| Crystal | Space group | Case | Theory | Result |
|---|---|---|---|---|
| TiMoS2Se2 | P3m1 | - | rVV10 | lattice parameter along the a axis 3.363 angstrom; length of lattice vector c 12.57 angstrom |
| Si2CGe | #8 | nitrogen dopant on a carbon site (NC) (site 1 of 2), x_N = 12.5% | GGA-PBEsol | lattice parameter along the a axis 11.39 angstrom; b-axis length 3.447 angstrom; length of lattice vector c 6.132 angstrom; average distance from the dopant site to its 4 nearest neighbors 2.061 angstrom; relative change in mean atomic volume 0.405 % |